First-principles data

When orthorhombic RhY6Zn5 (Cmmm) is calculated with r²SCAN, the average Bader volume per Y atom is 17.0 Å3, the average Bader volume per Rh atom is 31.1 Å3 and the average Bader volume per Zn atom is 26.4 Å3.